Calculated properties

According to HSE06 on r²SCAN geometries, a Zn atom (bonded to 4 O; 2.74 Å from the defect) at interstitial H (charge -1; as a hydroxyl; nearest metals Ga at 2.3 Å, Zn at 2.4 Å, Zn at 2.7 Å, Ga at 2.8 Å and In at 2.9 Å) in low-density a-InGaZnO4 model with ρ = 5.53 g·cm⁻³ (remark: such values missed their lab check; a learned potential made the glass; metals trap two of the electrons, and in HSE06 such forms are almost never as stable as charge +1; the sign means little, as η is near 1) has a quadrupole coupling C_Q of ⁶⁷Zn of -14.4 MHz.